crystal  space group  system  method  remark  net spin moment of the cell [μB]  largest spin moment on one atom [μB]
monoclinic CaOBr  No. 12  neutral H in an interstitial position, cell size N_atoms = 24  TM  -  0.982  0.086
monoclinic FeNbO4  No. 12  F substituting for O (site 2 of 4), site fraction 1/24  r²SCAN  not the ground state  29  3.986
HfTi2GeO8  Cm  In substituting for Ti (5-fold site), 1 in 6  r2SCAN+rVV10  -  1  0.810
orthorhombic BaScAgS2Se  No. 63  Co substituting for Ag, site fraction 1/6  GGA-PBEsol  -  2  1.570